First-principles data

HSE06 on r2SCAN geometries gives an O atom (bonded to 2 In and 1 Zn; 3.65 Å from the defect) at an O vacancy (charge 0; the missing O was bonded to 1 In, 1 Ga and 1 Zn; nearest metals Zn at 1.7 Å, In at 1.7 Å, Ga at 2.8 Å, In at 3.1 Å and Ga at 3.3 Å) in amorphous InGaZnO4 of low density (5.24 g/cm³) (remark: such values missed their lab check; a learned potential made the glass; the sign means little, as η is near 1) a C_Q (e²qQ/h) of ¹⁷O of 4.72 MHz.

r2SCAN+rVV10 gives adsorbed HBr on a hydroxylated wurtzite ZnO(10-10) slab with 3.0 terminal OH, 3.0 bridging OH and 3.0 H2O per square nanometre (coverage 0.75 per nm², reacted: split into Br (unbound) and H (on O), 1 Br-H bond opened) a Σq_Bader over the original adsorbate atoms of -0.12 e and a ΔE_vac on adsorption of 0.76 eV.

a collision-limit estimate on CCSD(T)//PBE0-D3(BJ) gives the gas-phase reaction [AlCl2(SMe)]2 → 2 AlCl2(SMe) (remark: not checked against measurements) an upper-bound log10 k(p→∞) at 200 °C, with k in s⁻¹ of -2.2, an upper-bound log10 k(p→∞) at 300 °C, with k in s⁻¹ of 1.6 and an upper-bound log10 k(p→∞) at 400 °C, with k in s⁻¹ of 4.2.

PBEsol ΔSCF on r2SCAN+rVV10 geometries gives a C atom (bonded to 3 H and Si; one of 3 alike) of intact adsorbed SiHMe3 on dehydrated a-SiO2 surface carrying free OH groups (1.4 per nm²) alongside strained, exposed Si atoms (at a coverage of 0.69/nm²) (remark: its lab check passed, but had no case like this; one small patch, and a learned potential made the glass; the surface is metastable, as it has a lower form; at best metastable, as a reacted form is lower) a BE(C 1s) relative to E_vac of the surface prior to adsorption (single-line experimental calibration) of 290.47 eV.

rev-vdW-DF2 gives the surface dissociation step CH3C(CH2)O* + * → CH3C(CH)O* + H* on N/Ti-terminated TiN(100) (remark: this method missed its lab check) an activation energy (E_a) relative to the adsorbed reactant state of 1.32 eV.

rev-vdW-DF2 predicts that the surface dissociation step CH2CC* + * → CHCC* + H* on Al/Co-terminated CoAl(110) (remark: this method missed its lab check) has an activation energy (E_a) relative to the adsorbed reactant state of 0.83 eV.

r²SCAN gives a twin boundary on the (122) plane of MnP-type NiSi (remark: not checked against measurements) a grain boundary energy per unit area of 1.007 J m-2 and an excess volume divided by interface area, δV of 0.11 Å.

scalar-relativistic r2SCAN gives a free neutral Hg atom (lowest spin-unrestricted state found) a net number of unpaired spins of 0.00 and a highest occupied orbital energy of -7.01 eV.

HSE06 (partly with r2SCAN force constants) + T-matrix and Boltzmann transport predicts that F incorporated on the N sublattice (F_{N}) in InN (charge state +2, free-carrier scattering neglected, defect concentration 1 × 10²⁰ cm⁻³) (remark: the same calculation in r2SCAN missed its lab check on dopants that give free carriers; the defect's scattering is probably a little low) has a phonon thermal conductivity normal to the c-axis at 300 K of 57.7 W/m·K and a phonon thermal conductivity parallel to the c-axis at T = 300 K of 56.4 W/m·K.

r2SCAN+rVV10//rev-vdW-DF2 predicts that cyclo[C(C)CHCHC(CC)CHCH]* → cyclo[C(C)CCHC(CC)CHCH]* + H* on Ru(0001) (remark: the same calculation in rev-vdW-DF2 missed its lab check) has an activation energy (E_a) relative to the adsorbed reactant state of 0.99 eV.

RPBE on rescaled PBEsol geometries predicts that the (201) surface of cubic AlRu (Pm-3m, #221) (unreconstructed, vicinal to Al-ended (100), lowest-energy edge termination in PBEsol at midway chemical potentials, whose least coordinated atom is Al with 6 neighbours, with 0.5 more Al atoms per period than the crystal and its terraces would have) (remark: not checked against measurements) has a γ_surf (chemical potentials midway between the pure elements' limits) of 1.72 J m-2.

r²SCAN predicts that a Ga atom (bonded to 4 O; 3.43 Å from the defect) at an O vacancy (charge +2; the missing O was bonded to 2 Ga and 1 Zn; nearest metals Ga at 2.3 Å, Zn at 2.7 Å, Ga at 3.2 Å, Ga at 3.4 Å and Zn at 3.5 Å) in amorphous In-Ga-Zn oxide (In:Ga:Zn = 1:3:2) (remark: such values missed their lab check; a learned potential made the glass; the sign means little, as η is near 1) has a ⁷¹Ga quadrupolar coupling constant C_Q of -9.2 MHz and an EFG asymmetry parameter η of 0.98.

PBEsol + Landauer transport gives the Cl-decorated Σ5 (310)[001] symmetric tilt grain boundary in bcc Mo (sitting substitutionally on Mo positions, solute excess counted as 3.19 solute atoms per nm²) (remark: the same calculation in r2SCAN missed its lab check on pure metals' clean boundaries; may not be converged) a ΔRA relative to the clean boundary of 0.221 fΩ m², a specific resistance of 0.859 fΩ m², an average electron reflection coefficient of 52.1 % and an area-normalised Landauer conductance, G/A of 0.6066 ×10¹⁵ S/m².

PBEsol on r2SCAN+rVV10 geometries predicts that a zero-bias MIM junction of FE Hf0.5Zr0.5O2(001) (Pca2_1) with Mo(110) on both sides (8 cation layers thick, ordered alloy, bcc Mo strained to match the film, abrupt single-domain model, polarization referenced to cubic fluorite, top interface with all outermost cations replaced by Al and 1/2 O removed per outermost cation, polarization pointing toward that interface) (remark: the same calculation in HSE06 missed its lab check) has an electron Schottky barrier height with polarization pointing away from the interface of 1.32 eV, a Φ_n (P pointing toward the interface) of 0.78 eV, a hole Schottky barrier height with polarization pointing away from the interface of 2.70 eV and a depth of the valence-band maximum below the electrode Fermi level (P toward the interface) of 3.24 eV.

ωB97M-V//r2SCAN+rVV10 predicts that the reaction O-[C3H9Si]* + HfCl4 → O-HfCl3* + [C3H9Si]Cl at a full inhibitor layer of (dimethylamino)trimethylsilane (bound by SiMe3(NMe2) + H* → SiC3H9* + C2H7N; 3.0 per nm²), less one molecule per cell, on hydroxylated m-ZrO2(-111) surface (4.5 bridging OH/nm²) (A = 1.33 nm² per cell) (remark: not checked against measurements) has a transition-state energy relative to the separated reactants of -1.23 eV, an activation barrier relative to the adsorbed state of 1.37 eV, an adsorbed-product state energy with respect to the isolated reactants of -2.68 eV and a reaction energy between isolated reactants and isolated products of -1.68 eV.

r2SCAN+rVV10 on r2SCAN geometries gives an extra Ga atom in porous organosilicate dielectric (SiCOH) with 2 CH3 : 3 Si (ground-state site in each structural model, averaged over models) (remark: not checked against measurements; the glass is a bond-switching model) a (+/0) donor level above the valence band of 4.14 eV.